First-principles data

compound	space group	case	method	remark	result
NiCu₂	I4/mmm, #139	-	MEAM (force field)	without LO-TO splitting	top zone-centre optical mode 242 1/cm
GeSi2N4	Imma	-1.6% biaxial strain in the (001) plane	GFN1-xTB (tight binding)	-	hole effective mass (harmonic mean over directions) 1.393 m0; elastic strain energy 6.784 meV atom⁻¹; mean in-plane stress σ_∥ (positive = tensile) -7.441 GPa